Calculated properties

GGA-PBEsol predicts that Cd<sub>3</sub>GaN (No. 221) (lattice fixed to that of Zn<sub>3</sub>GaN) has a mean NN distance of 2.232 Å and an average distance from the Cd site to its 2 nearest neighbors of 2.062 Å.
GGA-PBEsol gives Y<sub>5</sub>Ga<sub>2</sub>N<sub>7</sub> (No. 160) (lattice fixed to that of In<sub>5</sub>Ga<sub>2</sub>N<sub>7</sub>) a mean NN distance of 2.048 Å and an average distance from the Y site to its 4 nearest neighbors of 2.149 Å.
GGA-PBE predicts that Ti<sub>4</sub>CoNiCu<sub>2</sub> (No. 99) (under biaxial strain of +3.6% in the (110) plane, other dimensions fixed) has a mean NN distance of 2.579 Å, a minimum first-shell distance around Ni of 2.545 Å and a distance from Ni to its farthest first-shell neighbor of 3.138 Å.
GGA-PBE gives orthorhombic NiGe (Pnma) (-2.25% uniaxial strain along [100], other dimensions held) a mean NN distance of 2.337 Å, a minimum first-shell distance around Ge of 2.337 Å and a distance from Ge to its farthest first-shell neighbor of 2.511 Å.
GGA-PBEsol gives Ru<sub>6</sub>Ge<sub>2</sub>Si (No. 174) (lattice fixed to that of Pd<sub>6</sub>Ge<sub>2</sub>Si) a mean NN distance of 2.418 Å and a mean radius of the first coordination shell around the ruthenium site of 2.690 Å.
GGA-PBEsol predicts that Co<sub>2</sub>NiSi<sub>6</sub> (No. 71) (+1.5% strain along [001], no Poisson relaxation) has a mean NN distance of 2.308 Å, a minimum first-shell distance around Ni of 2.321 Å and a distance from Ni to its farthest first-shell neighbor of 2.349 Å.
GGA-PBE predicts that high-temperature tetragonal NbPO<sub>5</sub> (under biaxial strain of -3% in the (001) plane, other dimensions fixed) has a mean NN distance of 1.593 Å, a minimum first-shell distance around O of 1.526 Å and a distance from O to its farthest first-shell neighbor of 1.763 Å.
GGA-PBEsol predicts that Mn<sub>3</sub>IrN (No. 221) (under biaxial strain of +1% in the (001) plane, other dimensions fixed) (remark: doubtful) has a mean NN distance of 2.020 Å, a minimum first-shell distance around Mn of 1.856 Å and a distance from Mn to its farthest first-shell neighbor of 1.875 Å.
PBE+D3(BJ) predicts that TaSnS<sub>2</sub>Se<sub>2</sub> (No. 156) (under biaxial strain of -2.4% in the (0001) plane, other dimensions fixed) has a mean NN distance of 2.549 Å, a minimum first-shell distance around Sn of 2.536 Å and a distance from Sn to its farthest first-shell neighbor of 2.641 Å.
LDA predicts that a freestanding sheet of SnPbSSe (under an in-plane biaxial strain of +1.5%) has a mean NN distance of 2.658 Å, a vertical distance between the top and bottom atoms of 2.763 Å, a minimum first-shell distance around S of 2.630 Å and a distance from S to its farthest first-shell neighbor of 2.733 Å.
GGA-PBEsol gives WMoRuO<sub>9</sub> (No. 99) (under biaxial strain of +2% in the (110) plane, other dimensions fixed) a mean NN distance of 1.868 Å, a minimum first-shell distance around O of 1.820 Å and a distance from O to its farthest first-shell neighbor of 2.052 Å.
GGA-PBEsol predicts that LaSc<sub>2</sub>BiO<sub>6</sub> (No. 155) (lattice fixed to that of LaTi<sub>2</sub>BiO<sub>6</sub>) has a mean NN distance of 2.081 Å and an average distance from the Sc site to its 6 nearest neighbors of 2.030 Å.
GGA-PBE predicts that HfWSiPd (No. 47) (lattice fixed to that of HfWSiGe) has a mean NN distance of 2.659 Å and an average distance from the Pd site to its 14 nearest neighbors of 2.982 Å.
GGA-PBEsol gives Hf<sub>2</sub>Ti<sub>2</sub>CrC<sub>5</sub> (No. 166) (under biaxial strain of +2% in the (0001) plane, other dimensions fixed) a mean NN distance of 2.193 Å, a minimum first-shell distance around C of 2.120 Å and a distance from C to its farthest first-shell neighbor of 2.279 Å.
GGA-PBEsol predicts that Mg4SeTe3 (P-6m2) (on the lattice of Mn4SeTe3) has a mean NN distance of 2.710 Å and an average distance from the Mg site to its 8 nearest neighbors of 2.749 Å.
GGA-PBEsol predicts that Sr<sub>2</sub>MnAlO<sub>6</sub> (No. 123) (lattice fixed to that of Sr<sub>2</sub>MnFeO<sub>6</sub>) has a mean NN distance of 2.034 Å and an average distance from the Al site to its 6 nearest neighbors of 1.918 Å.
GGA-PBEsol predicts that a freestanding sheet of ZrSnTe<sub>4</sub> (under an in-plane biaxial strain of +3.2%) has a mean NN distance of 2.914 Å, a vertical distance between the top and bottom atoms of 3.463 Å, a minimum first-shell distance around Te of 2.903 Å and a distance from Te to its farthest first-shell neighbor of 3.056 Å.
GGA-PBE gives AsFeO<sub>3</sub> (No. 160) (applied [1-100]–[0001] shear of +2.25%) a mean NN distance of 1.866 Å, a minimum first-shell distance around O of 1.848 Å and a distance from O to its farthest first-shell neighbor of 1.940 Å.
GGA-PBEsol predicts that SrCaCd4Sb4 (P-3m1) (+1% biaxial strain in the (0001) plane, other dimensions held) has a mean NN distance of 2.966 Å, a minimum first-shell distance around Ca of 3.246 Å and a distance from Ca to its farthest first-shell neighbor of 3.246 Å.
GGA-PBE predicts that Ga<sub>4</sub>P<sub>2</sub>AsSb (No. 25) (under biaxial strain of +2% in the (100) plane, other dimensions fixed) has a mean NN distance of 2.486 Å, a minimum first-shell distance around P of 2.451 Å and a distance from P to its farthest first-shell neighbor of 2.477 Å.
GGA-PBEsol gives Ba<sub>2</sub>YTaO<sub>6</sub> (No. 123) (lattice fixed to that of Ba<sub>2</sub>YBiO<sub>6</sub>) a mean NN distance of 2.242 Å and an average distance from the Ta site to its 6 nearest neighbors of 2.039 Å.
GGA-PBE gives Fe3Ni2 (P4/mmm) (+2.4% biaxial strain in the (001) plane, other dimensions held) a mean NN distance of 2.549 Å, a minimum first-shell distance around Ni of 2.543 Å and a distance from Ni to its farthest first-shell neighbor of 2.556 Å.
GGA-PBEsol predicts that Y<sub>2</sub>ScGaN<sub>4</sub> (No. 99) (lattice fixed to that of Y<sub>2</sub>ScInN<sub>4</sub>) has a mean NN distance of 2.194 Å and an average distance from the Ga site to its 6 nearest neighbors of 2.333 Å.
r²SCAN gives Ta<sub>2</sub>O<sub>5</sub> (No. 25) (applied [001]–[100] shear of +1.5%) a mean NN distance of 1.933 Å, a minimum first-shell distance around O of 1.917 Å and a distance from O to its farthest first-shell neighbor of 2.144 Å.
r²SCAN gives InAlP2 (P3m1) (on the lattice of InAlAs2) a mean NN distance of 2.498 Å and an average distance from the P site to its 4 nearest neighbors of 2.552 Å.
GGA-PBEsol predicts that Ta<sub>3</sub>Au (No. 223) (lattice fixed to that of V<sub>3</sub>Au) has a mean NN distance of 2.484 Å and an average distance from the Ta site to its 14 nearest neighbors of 2.804 Å.
GGA-PBE predicts that CoFe (No. 187) (applied [0001]–[11-20] shear of +6.75%) (remark: not the ground state) has a mean NN distance of 2.498 Å, a minimum first-shell distance around Fe of 2.498 Å and a distance from Fe to its farthest first-shell neighbor of 2.636 Å.
GGA-PBEsol predicts that LaSc<sub>2</sub>S<sub>4</sub>Br (No. 123) (applied [001]–[100] shear of +3%) has a mean NN distance of 2.553 Å, a minimum first-shell distance around Br of 2.582 Å and a distance from Br to its farthest first-shell neighbor of 2.582 Å.
GGA-PBEsol predicts that MgHgZn<sub>3</sub>S<sub>5</sub> (No. 160) (lattice fixed to that of CdHgZn<sub>3</sub>S<sub>5</sub>) has a mean NN distance of 2.370 Å and an average distance from the Mg site to its 4 nearest neighbors of 2.435 Å.
GGA-PBEsol predicts that SrLaGaO<sub>4</sub> (No. 107) (+2% strain along [110], no Poisson relaxation) has a mean NN distance of 2.112 Å, a minimum first-shell distance around Sr of 2.414 Å and a distance from Sr to its farthest first-shell neighbor of 2.791 Å.
GGA-PBE gives Pd<sub>2</sub>Ni<sub>2</sub>GeSi (No. 174) (applied [0001]–[1-100] shear of +1.8%) a mean NN distance of 2.397 Å, a minimum first-shell distance around Ge of 2.387 Å and a distance from Ge to its farthest first-shell neighbor of 2.699 Å.
GGA-PBEsol gives MnCd<sub>2</sub>S<sub>3</sub> (No. 119) (lattice fixed to that of MnHg<sub>2</sub>S<sub>3</sub>) a mean NN distance of 2.447 Å and an average distance from the Cd site to its 4 nearest neighbors of 2.527 Å.